DFT results

crystal, theory, energy from the start [eV]
"Si: the Si(001) surface with 1 Cl, 1 F and 2 H added, structure 5239c7", PBEsol, 0.04